Calculated properties

Formula  System  Functional  Remark  Result
the reaction Ti(CH3)(NH3)Cl3* → Ti(CH3)(NH2)Cl3* + H* on N/Ti-terminated TiN(100)  -  harmonic transition-state theory on rev-vdW-DF2  this method missed its lab check on barriers  log10 kf(200 °C) in s⁻¹ -1.0; log10 kf(300 °C) in s⁻¹ 1.4; log10 kf(400 °C) in s⁻¹ 3.0; base-10 logarithm of the per-site reverse rate constant in s⁻¹ at 300 °C and unit coverages 4.9
*SiCl3N(C(CH3)(NCH3))(CH3) dissociation to *Me-amd + *SiCl3 on the Si termination of RhSi(011) (MnP-type cell with b < a < c)  Me-amd: N,N'-dimethylacetamidinate  harmonic transition-state theory on rev-vdW-DF2  this method missed its lab check on barriers; a lower, chelated state may have been missed; a lower path, on which other bonds change too, may exist; only an estimate, as no saddle converged  log10 kf(200 °C) in s⁻¹ -0.5; log10 kf(300 °C) in s⁻¹ 2.1; log10 kf(400 °C) in s⁻¹ 4.0
Al(CH2CHCH2)(CH3)* → Al(CH3)* + CH2CHCH2* on Al/Co-terminated CoAl(110)  -  harmonic transition-state theory on r2SCAN+rVV10//rev-vdW-DF2  the same calculation in rev-vdW-DF2 missed its lab check on barriers; the slab's lower magnetic state isn't used  log10 kf(200 °C) in s⁻¹ 10.6; log10 kf(300 °C) in s⁻¹ 11.1; log10 kf(400 °C) in s⁻¹ 11.4; base-10 logarithm of the per-site reverse rate constant in s⁻¹ at 300 °C and unit coverages 8.3
elementary step Al(CH3)2Cl* + ScI3* → Al(CH3)2ClI* + ScI2* on Al/Sc-terminated Al3Sc(111)  -  harmonic transition-state theory on rev-vdW-DF2  this method missed its lab check on barriers; only an estimate, as no saddle converged  log10 of the site-normalized forward rate constant in s⁻¹ at unit coverages, 200 °C -1.8; log10 of the site-normalized forward rate constant in s⁻¹ at unit coverages, 300 °C 0.6; log10 of the site-normalized forward rate constant in s⁻¹ at unit coverages, 400 °C 2.3; base-10 logarithm of the per-site reverse rate constant in s⁻¹ at 300 °C and unit coverages 9.4
reaction Ir(EtCp)(cod)* → Ir(cyclo[CCH2CH2CHCHCH2CH2CH])(EtCp)* + H* on Ir(111) precovered with 0.6 (EtCp) per nm²  1.61 nm² cell, cod: 1,5-cyclooctadiene  harmonic transition-state theory on RPBE//rev-vdW-DF2  may be too fast, as any rise to the separated fragments isn't counted; the reactant is unbound in this method, so this means little  log10 kf(200 °C) in s⁻¹ 4.1; log10 kf(300 °C) in s⁻¹ 5.6; log10 kf(400 °C) in s⁻¹ 6.7
SiF3N(CH3)2(ads) → SiF2N(CH3)2(ads) + F(ads) on Si-terminated tetragonal MoSi2(112)  -  harmonic transition-state theory on RPBE//rev-vdW-DF2  the reactant is unbound in this method, so this means little  log10 kf(200 °C) in s⁻¹ 3.9; log10 kf(300 °C) in s⁻¹ 5.2; log10 kf(400 °C) in s⁻¹ 6.1
the reaction C2H6* → 2 CH3* on Si-terminated PtSi(011) (axes b < a < c)  -  harmonic transition-state theory on rev-vdW-DF2  this method missed its lab check on barriers  log10 kf(200 °C) in s⁻¹ -7.2; log10 kf(300 °C) in s⁻¹ -3.8; log10 kf(400 °C) in s⁻¹ -1.3; base-10 logarithm of the per-site reverse rate constant in s⁻¹ at 300 °C and unit coverages -17.1; log10 of the reaction probability per gas-surface collision at 300 °C -15.7
the reaction SiBr3I* → SiBr3* + I* on Si-terminated C49-TiSi2(021) (axes a < c < b)  -  harmonic transition-state theory on r2SCAN+rVV10//rev-vdW-DF2  the same calculation in rev-vdW-DF2 missed its lab check on barriers  log10 kf(200 °C) in s⁻¹ 11.7; log10 kf(300 °C) in s⁻¹ 11.8; log10 kf(400 °C) in s⁻¹ 11.9; base-10 logarithm of the per-site reverse rate constant in s⁻¹ at 300 °C and unit coverages -2.5; log10 of the reaction probability per gas-surface collision at 300 °C -1.2